First-principles data

Q: What does r2SCAN give for monoclinic PuSrO₂Cl (P2₁/m)?
A: The hole effective mass along the b axis is 28 m₀ and the effective mass of holes at 4° to the a-axis is 43 m₀.

Q: What does r²SCAN+rVV10 give for orthorhombic Rb₂AsH (Cmcm)?
A: The hole effective mass along the b axis is 1.4 m₀, the hole effective mass along the c axis is 5.9 m₀ and the mh* (∥ a) is 6.1 m₀.

Q: What does r²SCAN+U give for Rb3V(PO4)2 (P-3m1)?
A: The mh* (ab plane) is 3.1 m₀.

Q: What does r2SCAN give for triclinic V₂ZnO₆ (P1̄)?
A: The hole mass 12° off [110] is 3.0 m₀, the hole mass 24° off [11̄1] is 4.4 m₀ and the hole mass 16° off [011] is 5.7 m₀.

Task: estimate the r²SCAN+rVV10 result for TlBiCuCl6 (C2).
Answer: hole mass 21° off [101̄] 2.7 m₀, hole mass 19° off [101] 9.7 m₀ and hole effective mass along the b axis 16 m₀

Q: What does r²SCAN+rVV10 give for monoclinic IrSbS₄ (C2/m)?
A: The hole effective mass along the b axis is 0.48 m₀, the valence-band hole effective mass at an angle of 27° to the reciprocal axis c* is 1.0 m₀ and the hole mass 7° off [101̄] is 3.4 m₀.

Task: estimate the r2SCAN result for monoclinic InNdBaO₄ (P2₁/c).
Answer: mh at 2° to [001] 1.2 m₀, hole effective mass along the b axis 1.6 m₀ and hole eff. mass (2° from bc-plane normal) 6.5 m₀

Task: estimate the r²SCAN+rVV10 result for triclinic Rb₂SiTe₂S (P1̄).
Answer: effective mass of holes at 18° to the a-axis 1.1 m₀, mh* (8° from b*) 3.0 m₀ and valence-band hole effective mass at an angle of 17° to the reciprocal axis c* 3.5 m₀

Task: estimate the r²SCAN+rVV10 result for Cs2BeSe2 (Cmmm).
Answer: hole effective mass along the c axis 0.63 m₀, hole effective mass along the b axis 4.2 m₀ and mh* (∥ a) 5.5 m₀

Q: What does r²SCAN+rVV10 give for monoclinic BiNO₆Se (C2/c)?
A: The hole eff. mass (7° from bc-plane normal) is 2.4 m₀, the hole effective mass along the b axis is 2.6 m₀ and the mh at 7° to [001] is 6.6 m₀.

Task: estimate the r²SCAN+rVV10 result for monoclinic HoBr₃ (C2/m).
Answer: valence-band hole effective mass at an angle of 3° to the reciprocal axis c* 0.75 m₀, effective mass of holes at 3° to the a-axis 3.2 m₀ and hole effective mass along the b axis 6.5 m₀

Q: What does r2SCAN give for trigonal KSeO₃F (P3̄m1)?
A: The mh* (ab plane) is 3.4 m₀.

Q: What does r2SCAN give for orthorhombic Ca₂GeO₄ (Fddd)?
A: The mh* (∥ a) is 1.9 m₀, the hole effective mass along the c axis is 2.2 m₀ and the hole effective mass along the b axis is 3.0 m₀.

Task: estimate the r²SCAN+U result for tetragonal NiCs₂F₅ (P4/mmm).
Answer: hole effective mass along the c axis 0.62 m₀

Q: What does r2SCAN give for orthorhombic RaSi₆ON₈ (Imm2)?
A: The hole effective mass along the b axis is 1.3 m₀, the mh* (∥ a) is 3.4 m₀ and the hole effective mass along the c axis is 6.8 m₀.

Task: estimate the r2SCAN result for Mg2RhH5 (P4/nmm).
Answer: mh* (ab plane) 2.7 m₀ and hole effective mass along the c axis 2.5 m₀

Task: estimate the r2SCAN result for monoclinic ReNdBaN₄ (P2₁/m).
Answer: hole effective mass along the b axis 1.4 m₀, valence-band hole effective mass at an angle of 7° to the reciprocal axis c* 9.2 m₀ and effective mass of holes at 7° to the a-axis 14 m₀

Q: What does r²SCAN+rVV10 give for monoclinic C₉H₁₆N₂O₆ (Cc)?
A: The valence-band hole effective mass at an angle of 17° to the reciprocal axis c* is 4.6 m₀, the hole effective mass along the b axis is 11 m₀ and the effective mass of holes at 17° to the a-axis is 14 m₀.

Task: estimate the r2SCAN result for orthorhombic Ga₃LaCaO₇ (Cmm2).
Answer: hole effective mass along the b axis 1.1 m₀, mh* (∥ a) 4.8 m₀ and hole effective mass along the c axis 5.8 m₀

Task: estimate the r²SCAN+U result for rhombohedral HgMoS₂O₈ (R3̄).
Answer: mh* (ab plane) 3.4 m₀ and hole effective mass along the c axis 43 m₀

Q: What does r²SCAN+rVV10 give for monoclinic YLa₂K₃S₆ (C2/m)?
A: The mh* (∥ a) is 1.1 m₀, the hole effective mass along the b axis is 1.1 m₀ and the hole effective mass perpendicular to the ab plane is 3.9 m₀.

Task: estimate the r²SCAN+rVV10 result for CsLiTiBr6 (P312).
Answer: mh* (ab plane) 3.5 m₀

Q: What does r2SCAN give for triclinic MoSr₂O₅ (P1)?
A: The mh* (∥ a) is 4.0 m₀.

Task: estimate the r²SCAN+rVV10 result for monoclinic SnUF₆ (P2/c).
Answer: mh at 5° to [001] 8.1 m₀ and hole eff. mass (5° from bc-plane normal) 25 m₀